Calculated properties

| formula | symmetry | system | method | calculated band gap [eV] | experiment |
|---|---|---|---|---|---|
| TaMoSSe₃ | P3m1, no. 156 | - | r2SCAN+D3(BJ) | 0.00 | - |
| BP | P6̄m2, no. 187 | -3% axial strain along [11̄00] at fixed cross-section | GW (G0W0 from HSE06) | 1.19 | unstrained BP (phase not stated): band gap 2.1 eV (approximate value) |
| C54 TiSi₂ | - | uniaxially strained by +1.2% along [100] | HSEsol | 0.00 | unstrained TiSi2 (face-centred orthorhombic, Fddd): band gap 0 eV (a metal, no gap) |
| ordered Hg₀.₂₅Mg₀.₇₅O | P4̄m2, no. 115 | - | HSE06 | 2.10 | - |
| W3VN4 | P3m1 | - | HSE06 | 0.00 | - |
| Nb₆PtAu | Pm3̄, no. 200 | - | r2SCAN | 0.00 | - |
| La₂PtCu₃ | Pmm2, no. 25 | - | PBEsol | 0.00 | - |
| MgSm2Y | P4mm | - | LDA (VWN) | 0.00 | - |
| ZnRhF₆ | R3̄, no. 148 | +2.4% equibiaxial strain in (0001) | HSE06 | 2.17 | - |
| YPd₂Al₃ | P6/mmm, no. 191 | - | HISS | 0.00 | - |
| InAl₂PAs₂ | Imm2, no. 44 | - | DSH | 2.29 | - |
| Pt₃TeSOSe₃ | Cm, no. 8 | - | rVV10 | 0.00 | - |
| gamma-P₃N₅ | - | uniaxially strained by -2% along [100] | r2SCAN | 3.28 | P3N5 (amorphous): optical gap 5.1 eV (film, approximate value) |
| ordered HgSe₀.₁₂₅Te₀.₈₇₅ | P3m1, no. 156 | - | r2SCAN | 0.00 | - |
| KRbRuSe₂Cl₄ | I4̄m2, no. 119 | - | HSE06 | 0.79 | - |
| ordered In₀.₄Al₀.₆As | R3m, no. 160 | - | PBEsol | 0.67 | - |